Simulation summary

When magnesium tantalum vanadium oxide (MgTaVO6) (space group Cm) is calculated with DFT-PBEsol, the ΔHf is -2.68 eV/atom.
When Hf3S3Se2Te (space group P3m1) is calculated with DFT (LDA) (remark: doubtful: it includes the strain energy of another functional's geometry), the ΔHf is -1.41 eV/atom.
We ran PET-OMat-S (machine-learned potential) on strontium magnesium tin nitride (SrMg3SnN4) (space group Cm) and found that its average volume per atom is 14.5 Å³/atom.
We ran DFT-PBEsol on Mg3S5SeZn3 (space group P1) (+1.2% uniaxial strain parallel to [100]) and found that its calculated direct band gap is 2.472 eV.